Simulation summary

With r2SCAN+rVV10, we obtain for FE KNbO$_{3}$ (tetragonal, P4mm, (001) orientation) between the Rh-terminated faces of two RhAl(001) electrodes shorted together (NbO$_{2}$-terminated bottom, KO-terminated top, 16 cation monolayers, CsCl-prototype RhAl electrodes strained to match the film, abrupt single-domain supercell, polarization pointing toward the top electrode, plane 1 at the interface the polarization points away from) (remark: not checked against measurements; the electrode is strained by up to 5.6%) an out-of-plane polar offset Δz(cation–anion) at cation plane 13 of 0.15 Å, an out-of-plane polar offset Δz(cation–anion) at cation plane 14 of 0.08 Å, an out-of-plane polar offset Δz(cation–anion) at cation plane 15 of 0.16 Å and an out-of-plane polar offset Δz(cation–anion) at cation plane 16 of -0.20 Å.